compound, symmetry, functional, energy of formation [eV per atom]
rhombohedral Ni3Ga2Se2, R-3m, DFT (r2SCAN), -0.27
orthorhombic La2Nb2N5Cl, Imm2, r2SCANh, -1.52
orthorhombic SmTaON2, P2_12_12_1, DFT (PBE), -1.91
cubic WOsSn, F-43m, DFT (r2SCAN), 0.17
trigonal HfGe2O6, P-31m, DFT (PBE), -2.20
tetragonal Cs3CdBr5, I4/mcm, DFT (r2SCAN), -1.74
monoclinic RuSi4P4, C2, DFT (r2SCAN), -0.33
Y2ZnSe4, Fd-3m, DFT (r2SCAN), -1.76